Computed values

Within rev-vdW-DF2, a SiH2I surface species on the silicon termination of C54-TiSi2(111) with C6H6 preadsorbed at an areal density of 1.7 nm⁻² (cell cross-section 1.82 nm^2) is found to have a shortest bond from adsorbate Si to surface Ti of 2.59 Å, a shortest bond from adsorbate Si to surface Si of 2.74 Å, a shortest bond from adsorbate I to surface Si of 3.07 Å, a Si-H bond length within the adsorbate of 1.51 Å and a Si-I bond length within the adsorbate of 2.68 Å.